When Ga4Al3P3Sb4 (R3m, #160) ([0001], [1-100] shear strain component = +2.25%) is calculated with GGA-PBEsol, the frequency of the lowest Γ-point optical mode (negative values denote imaginary frequencies) is 29.64 1/cm.
We ran PET-OMAD-S (machine-learned potential) on Zn6STe5 (C222) and found that its V/N is 26.4 Å3/atom.
We ran GGA-PBEsol on AgNi2VS4 (P-42m, #111) (-1.2% uniaxial deformation along [110]) (remark: without LO-TO splitting) and found that its highest Γ-point phonon frequency is 447 1/cm.
When Nb2BSb (P6_3/mmc, #194) is calculated with MS-PBEl, the V/N is 16.3 Å3/atom.